Calculated properties

Formula, Space group, Functional, Lowest optical phonon at the zone centre (negative if imaginary) [cm⁻¹], Resistivity from phonons at 300 K (in the basal plane) [μΩ cm], Resistivity from phonons at 300 K (along c) [μΩ cm], Electron-phonon coupling constant λ, Electrons' mean free path at 300 K [nm]
HfZr3Pd2, P4mm, PBEsol, 71.60, 19.15, 24.56, 0.391, 7.652